Calculated properties

Task: estimate the optB88-vdW//rev-vdW-DF2 result for H2_ad on the molybdenum (321) facet already bearing Cp ligands at a surface density of 2.4 nm⁻² (cell cross-section 1.67 nm^2) (remark: the same calculation in rev-vdW-DF2 missed its lab check on clean surfaces; it may split as it lands; the layer has a lower arrangement that the search missed; the clean surface's cell may differ in width).
Answer: change in adsorption energy relative to the clean surface (positive = weaker binding) -0.01 eV

Task: estimate the rev-vdW-DF2 result for Ru(C2H5)Cp(CO)2 adsorbed on Ru(10-15) precovered with 4.1 C2H5 per nm² (cell cross-section 1.69 nm^2) (remark: this method missed its lab check on clean surfaces; it binds differently on the clean surface).
Answer: change in adsorption energy relative to the clean surface (positive = weaker binding) 1.47 eV

Q: What does RPBE//rev-vdW-DF2 give for BH3 adsorbed on Rh(111) precovered with 2.5 Me-amd per nm² (1.57 nm² cell, Me-amd: N,N'-dimethylacetamidinate) (remark: the same calculation in rev-vdW-DF2 missed its lab check on clean surfaces; the clean surface's cell may differ in width)?
A: The change in adsorption energy relative to the clean surface (positive = weaker binding) is 0.17 eV.

Task: estimate the rev-vdW-DF2 result for Ir(MeCp)(cod) adsorbed on Ir(111) precovered with 3.7 NH per nm² (1.61 nm² cell, cod: 1,5-cyclooctadiene) (remark: this method missed its lab check on clean surfaces; the layer has a lower arrangement that the search missed; the search may have missed a lower arrangement of the layer; it binds differently on the clean surface).
Answer: change in adsorption energy relative to the clean surface (positive = weaker binding) 0.23 eV